CsRbMgFeH6 (space group P3m1) was studied in optB88-vdW (remark: doubtful), where its electron effective mass m* equals 1.92 m0.
strontium dioxide (space group Pnma) (+1.5% biaxial strain in the (010) plane, other dimensions held) was studied in DFT-r2SCAN (remark: doubtful: the k-points may have missed a band edge, or a crossing of bands), where its electron effective mass m* equals 1.06 m0.
AsOF (space group P21) (+0.5% biaxial strain in the (010) plane) was studied in rev-vdW-DF2, where its electron effective mass m* equals 1.22 m0.
Mg2Ge3ZnO6 (space group Pm) was studied in DFT-r2SCAN, where its electron effective mass m* equals 0.54 m0.
Within GLLB-SC, B6As5Sb (space group Cm) (-1% biaxial strain in the (001) plane) is found to have an electron effective mass m* of 0.30 m0.
tetragonal CsAuBr3 perovskite (-2.4% biaxial strain in the (001) plane) was studied in revTPSS, where its electron effective mass m* equals 0.12 m0.
Within DFT-r2SCAN, Li2AgF3 (space group P-3m1) (at 4.5 GPa) (remark: doubtful: two programs disagree under PBEsol) is found to have an electron effective mass m* of 1.20 m0.
Within HSE06+D3(BJ), C18H10Cl2O2Te2 (space group P-1) (remark: doubtful) is found to have an electron effective mass m* of 3.04 m0.
K2CaPbCl6 (space group Fm-3m) was studied in DFT-r2SCAN (remark: doubtful), where its electron effective mass m* equals 0.71 m0.
LiCuAl2Se2S2 (space group C2) was studied in r2SCAN+rVV10, where its electron effective mass m* equals 0.32 m0.
Within HISS, Al3B3P4As2 (space group P3m1) is found to have an electron effective mass m* of 0.37 m0.
GeSc2S4 (space group C2/m) (on the lattice of GeIn2S4) was studied in vdW-DF-cx, where its electron effective mass m* equals 0.71 m0.
Mg3SSe2 (space group P3m1) was studied in HSE12, where its electron effective mass m* equals 0.23 m0.
Within GLLB-SC, SnPt3S8 (space group C2/m) (+2.4% biaxial strain in the (100) plane) (remark: doubtful) is found to have an electron effective mass m* of 0.42 m0.
ordered CsK0.5Rb0.5S3 (space group Cm) was studied in DFT-r2SCAN, where its electron effective mass m* equals 0.71 m0.
Within r2SCAN+D3(BJ), C20H10N4S2 (space group P-1) is found to have an electron effective mass m* of 2.15 m0.
Rb4HfO4 (space group I-42m) was studied in DFT-PBEsol, where its electron effective mass m* equals 0.54 m0.
Within DFT-r2SCAN, Na2SnCl4 (space group Cmmm) (on the lattice of Na2SnBr4) (remark: doubtful) is found to have an electron effective mass m* of 0.80 m0.
Within DFT-r2SCAN, CsSc5S8 (space group C2/m) (remark: doubtful) is found to have an electron effective mass m* of 0.93 m0.
2H-CuAlO2 (space group P63/mmc) (+0.8% uniaxial strain along [11-20]) was studied in DFT-r2SCAN, where its electron effective mass m* equals 0.72 m0.
Ca3Sc3Sn2TaO14 (space group P321) (at 12 GPa) was studied in DFT-r2SCAN, where its electron effective mass m* equals 0.60 m0.
ordered MnClBr0.5I0.5 (space group R3m) was studied in rev-vdW-DF2, where its electron effective mass m* equals 2.09 m0.
Within DFT-PBEsol, Li3AgSc4Se8 (space group P-3m1) is found to have an electron effective mass m* of 0.40 m0.
Mg2MnCl6 (space group C2/m) (spins ferromagnetic) was studied in rMS-RPBEl (remark: doubtful), where its electron effective mass m* equals 2.24 m0.